Calculated properties

## glassy InGaZnO4, O atom (bonded to 2 In and 1 Ga; to 3 In and 1 Ga without the defect; 1.97 Å from the defect) at interstitial H (charge -1; as a hydroxyl; nearest metals Zn at 2.4 Å, Ga at 2.4 Å, Zn at 2.5 Å, In at 2.7 Å and In at 2.8 Å)
HSE06 on r²SCAN geometries results
remark: such values missed their lab check; a learned potential made the glass; metals trap two of the electrons, and in HSE06 such forms are almost never as stable as charge +1; the sign means little, as η is near 1
¹⁷O quadrupolar coupling constant C_Q: -3.70 MHz